With transition-state theory on r2SCAN+rVV10, we obtain for the reaction Si-F + NH3 → Si-NH2 + HF of one molecule with one Si-F bond in amorphous Si36F8O68 representing fluorosilicate glass (SiOF) with 7 at.% F (at one 1.58 Å bond picked as typical, with the attacked Si bonded to F at 1.58, O at 1.60, O at 1.61 and O at 1.61 Å, and the leaving F to 1 Si) (remark: not checked against measurements; the glass is a bond-switching model; no tunnelling or back reaction) a log10 of the prefactor in s⁻¹ (including the zero-point term, 25 °C) of 12.9, a log10 of the rate constant in s⁻¹ (once the molecule is beside the bond, 400 °C) of 2.8, a log10 of the rate per bond in s⁻¹ (in equilibrium with the gas at 1 bar, 400 °C) of -1.2, a log10 of the prefactor in s⁻¹ (including the zero-point term, 400 °C) of 12.1, a log10 of the rate constant in s⁻¹ (once the molecule is beside the bond, 900 °C) of 6.5 and a log10 of the rate per bond in s⁻¹ (in equilibrium with the gas at 1 bar, 900 °C) of 1.7.